At the r2SCAN+rVV10 level, VCr2Na3Te6 (C2/m) shows a magnetic moment of 0.67 μB/atom.
At the DFT-r2SCAN level, NbPuO6 (R-3) shows a distance to the next valence band of its spin of 0.02 eV.
At the r2SCAN+rVV10 level, Bi2Sc4SbAs (P2/m) (remark: metallic, and in good metals electrons carry most of the heat) shows a bulk over shear modulus of 1.73, a longitudinal sound speed of 4.41 km/s, a transverse sound speed of 2.52 km/s, a mean sound speed of 2.80 km/s, a Debye temperature of 287 K and a minimum lattice thermal conductivity of 0.62 W/(m K).
According to DFT-HSE06, UAcRa2O6 (Fm-3m) has a computed band gap of 3.37 eV.